Crystal; Symmetry; Functional; Result
CuNi3O6; Cmmm, no. 65; r²SCAN; magnetic moment 0.10 μ_B/atom
Sc2BiSe; R-3m, no. 166; r²SCAN; "r2SCAN plasma frequency 3.64 eV; r2SCAN square-wire resistivity ρ (w = 8 nm, T = 300 K) 57.8 micro-ohm cm; phonon contribution to the resistivity at 77 K (Ziman formula, r2SCAN meta-GGA) 7.29 micro-ohm cm; Drude momentum relaxation time at T = 300 K calculated with r²SCAN 8.1 fs; phonon-limited temperature coefficient of resistivity α (r2SCAN, 300 K) 0.359 % per K; resistivity anisotropy ρ_max/ρ_min 1.69"
TmTaOs2; P4/mmm, no. 123; r²SCAN; "intermediate principal plasma energy normalized to the largest 1; solar absorptance of a flat surface 48 %; visible light transmission (VLT) at 200 nm film thickness 0.00 %; −Re(ε)/Im(ε) at a wavelength of 555 nm 0.00; optical reflectivity at a wavelength of 555 nm 53 %; difference in %R between polarizations (λ = 555 nm) 7 points"
O-Ti2NbAl (021); -; r²SCAN; surface energy γ 2.32 J/m^2
Ru2SeS3; P2_1, no. 4; Boltzmann equation in r2SCAN+rVV10; "proportion of κL due to wave-like phonon tunnelling at 300 K (Boltzmann equation, r2SCAN) 0.64 %; κL anisotropy (max/min) at 300 K from the r²SCAN phonon BTE 1.12; κ_lat along the lowest-conductivity axis (T = 300 K, BTE, r²SCAN) 21.04 W m⁻¹ K⁻¹; average frequency-normalised phonon linewidth at 300 K (Boltzmann transport, r2SCAN) 0.34 %; κl,avg (300 K, phonon BTE, r2SCAN) 22.48 W m⁻¹ K⁻¹"
CaCd2Te3 (010); Cc, no. 9; r2SCAN+rVV10; surface energy γ 0.39 J/m^2
NaCuO; I4/mmm, no. 139; r2SCAN+U+rVV10; "modulus of rigidity 25 GPa; Young's modulus of elasticity 64 GPa"
LiGd4CuO8; Cmmm; Boltzmann equation in r2SCAN; "proportion of κL due to wave-like phonon tunnelling at 300 K (Boltzmann equation, r2SCAN) 10.80 %; average frequency-normalised phonon linewidth at 300 K (Boltzmann transport, r2SCAN) 3.35 %"